crystal, method, "d_min(Hf–Si), adsorbate Hf to surface Si [Å]", nearest-neighbour distance from adsorbate Hf to surface Hf [Å], longest Hf-C bond length in the adsorbate [Å], longest C–C bond in the adsorbed species [Å]
Hf(MeCp) adsorbed on Si-terminated HfSi(210) (axes b < c < a), rev-vdW-DF2, 2.54, 3.14, 2.51, 1.50